{"compound": "hafnium silicate (HfSiO4)", "space_group": "I41/amd, #141", "system": "Ru-on-Si substitution (Ru_Si)", "method": "r²SCAN", "distance from the Ru atom to its nearest neighbour, O (charge -3) [Å]": 1.98, "displacement of the Ru atom from the lattice site (charge -3) [Å]": 0.93, "distance from the Ru atom to its nearest neighbour, O (charge -4) [Å]": 1.98, "displacement of the Ru atom from the lattice site (charge -4) [Å]": 0.79}